Computed values

formula & symmetry & case & theory & calculated smallest direct gap [eV] \\
\hline
trigonal Sc2O2S & P-3m1 & -3% [0001] uniaxial strain & QSGW & 4.866 \\
AlInWO6 & P312 & - & PBE0 & 4.691 \\